Computed values

Compound, Symmetry, System, Theory, Lowest zone-center optical phonon frequency (negative if imaginary) [cm⁻¹], Mean high-frequency relative permittivity, Zero-frequency electronic refractive index (directional average), observed
caesium nitrate, No. 59, +1% biaxial strain in the (100) plane, GGA-PBEsol, 39.69, 2.512, 1.585, "unstrained CsNO3 (hexagonal, P31): refractive index = 1.55"